Compound & Space group & Functional & Remark & Top optical phonon [cm-1] \\
\hline
Sr4Ga2Al & R-3m, No. 166 & SevenNet-0 (machine-learned potential) & without LO-TO splitting & 150 \\
LaCuZnGa2 & I-4m2, No. 119 & hybrid DFT (HSE06) & without LO-TO splitting & 211 \\